DFT results

| compound | symmetry | case | theory | remark | initial-state Si 2p core-level binding-energy shift relative to the perfect crystal (single atom 2.4 Å from the defect center, lower value of the 2 inequivalent sites at that distance) [eV] | initial-state chemical shift of the silicon 2p binding energy, referenced to the perfect lattice, for the atom with the higher value of 2 distinct kinds lying 2.4 Å from the centre of the defect [eV] | initial-state Si 2p BE shift vs. pristine bulk (one atom, 3.8 Å from defect center) [eV] | initial-state Si 2p BE shift vs. pristine bulk (one atom, 3.9 Å from defect center) [eV] | ΔE_B(Si 2p) relative to the perfect crystal (initial state, mean of 2 atoms 4.1 Å from the defect centre) [eV] | initial-state Si 2p BE shift vs. pristine bulk (one atom, 4.4 Å from defect center) [eV] |
|---|---|---|---|---|---|---|---|---|---|---|
| 4H-CSi | P63mc, no. 186 | C_Si–C_Si pair, 4H, q = +2, Si site (4 × C at 1.88–1.89 Å) | r2SCAN meta-GGA | such values missed their lab check; the frozen core may make Si's shifts 10 to 20% too large | 0.87 | 0.93 | 0.90 | 0.87 | 0.59 | 0.87 |